Calculated properties

According to r2SCAN meta-GGA, an In atom (bonded to 6 O at 2.07 to 2.62 Å) in a-InGaZnO$_{4}$ obtained at a quenching rate of 270 K ps⁻¹ (pristine, quenched model 4) (remark: such values missed their lab check, which had only other elements; a learned potential made the glass) has an indium-115 quadrupolar coupling C_Q of 292 MHz and an asymmetry parameter η of the electric field gradient tensor of 0.40.